Computed values

HSE predicts that O on As's site near the interface of Al2O3 on As-terminated In0.5Ga0.5As(001) (4.4 Å into the In0.5Ga0.5As from interface 1, the upper As-terminated (001) face of In0.5Ga0.5As against Al2O3, at a site bonded to 2 Ga + 2 In) (remark: one site in one model; one charge is only metastable; this method missed its lab check; includes rebonding) has an ε_vert(0→+1) − E_VBM(In0.5Ga0.5As) of 0.16 eV, a lattice relaxation energy following the vertical 0 → +1 transition of 0.52 eV and a mass-weighted atomic displacement on charge capture or emission, ΔQ (+1/0) of 6.5 amu^½ Å.